Computed values

| crystal | system | method | Si–oxo bond length [Å] | shortest silicon–hydroxide bond length [Å] | maximum Si–O bond length to a hydroxide ligand [Å] |
|---|---|---|---|---|---|
| aqueous [SiO(OH)3]⁻ | tetrahedral, singlet | B3LYP-D4/C-PCM with no outer waters | 1.571 | 1.670 | 1.680 |